Simulation summary

compound  symmetry  case  observed  theory  calculated band gap [eV]
Ge3Si  P3m1  -  -  GFN1-xTB (tight binding)  0.2
Cu2Sc2S3Se  C2  -3% uniaxial strain along [100], other dimensions held  -  PBE0  2.8
Sr2BN2Cl  R-3m  on the lattice of Sr2BN2Br  -  HSE06@PBE  3.5
BaSrAl8  Cmmm  +1.6% uniaxial strain along [100]  -  LDA  0.0
PbZn2N2 (lead zinc nitride)  P-3m1  -  -  HSE06+D3(BJ)  0.2
K6AuCuO2 (potassium gold copper oxide)  P-6m2  -  -  r2SCAN0  2.6
HfSi3O8  R3m  -  -  PBEsol+U  4.9
Bi2As2Se3TeS2  -  2D slab, on the lattice of Bi2Sb2Se3TeS2  -  GLLB-SC  0.7
Zr3WGe3Si5  P2  -  -  r2SCAN  0.0
InP (indium phosphide)  -  +1.2% shear strain between [110] and [001]  unstrained InP (F-43m): band gap = 1.35 eV (300 K)  GW (G0W0@PBE)  1.0
AuGaSTe  Fmmm  at 1 GPa  -  PBEsol  0.0
HfZr3O8 (hafnium zirconium oxide)  I-42m  -1.5% biaxial strain in the (110) plane  -  PBEsol  4.0
BaCaTi2O6 (barium calcium titanium oxide)  Cmcm  -  -  HSEsol  3.3
GeC7  P-43m  -  -  PBE  2.4
GaS (gallium sulfide)  -  2D slab  -  HSE06@PBE  3.4
Hf2ZrCN2  I4/mmm  -  -  PBEsol  0.0